Simulation summary

PET-OMat-S (machine-learned potential) predicts that Ti6Si6C11As (P3m1) (middle pair) has an interaction energy of the pair (negative for attraction) of -0.730 eV. r²SCAN gives the (10-10) surface of Pt2Si (P-62m) (11.2 Å film) a mean distance to the nearest neighbour of 2.402 Å, a distance between the film's outermost nuclei of 9.553 Å and a shortest distance between two atoms of 2.301 Å. MACE-MPA-0 (machine-learned potential) gives a (11-20)-oriented surface of ordered Ga0.5Al0.5P (P3m1) (7.8 Å thick layer) a surface energy of 0.72 J/m2. GGA-PBEsol predicts that the (110) surface of HfTiSi4 (F222) (4.2 Å film) (remark: doubtful) has a work function of 3.73 eV. LDA gives a 2D form of Sn2Ge2SSe3 (Pm) (2-layer) (remark: doubtful) an ionization energy of 5.06 eV. r²SCAN+D3(BJ) gives a neutral Ga vacancy (next to 1 As and 3 P) in In3Ga2P2As3 (R3m) (30-atom cell) a computed gap between filled and empty levels of 0.000 eV. vdW-DF2 gives a neutral Li interstitial in HfTe2 (P-3m1) (27-atom simulation cell, +1.2% equibiaxial strain parallel to (0001)) a density of states within about 0.4 eV of the Fermi level of 0.278 states/eV per atom. revPBE gives Sb substituting for Hg in CdHgSSe (R3m) (under -1.5% of biaxial strain in the (0001) plane (on the ordered crystal's own axes), 1 in 7) a computed widest gap near the Fermi level of 0.685 eV and a computed gap between filled and empty levels of 0.000 eV. r²SCAN predicts that a (100)-oriented surface of rutile GeO2 (P42/mnm) (8.9 Å thick layer) has an electron affinity of 5.83 eV. r²SCAN predicts that TaNb3CN3 (P4mm) has a density of states within about 0.4 eV of the Fermi level of 0.401 states/eV per atom. GGA-PBE predicts that a (001)-oriented surface of LiScTe4 (P21/c) (10.4 Å thick layer) has an electron affinity of 4.35 eV. PBE0@PBE predicts that the (110) surface of Na2LiGaAs2 (Cmce) (9.2 Å film) has a computed band gap of 1.97 eV.